Computed values

compound, space group, system, method, result
Sn2CuAu, "P3m1, no. 156", -, PBEsol, D(E) averaged from about 0.4 eV below to about 0.4 eV above EF 0.352 states/eV per atom
NiPdPtCo, "Cmmm, no. 65", +1% uniaxial strain parallel to [001], PBE, longest Pd–neighbour distance in the first coordination sphere 2.804 Å; ⟨ε⊥⟩ -0.300 %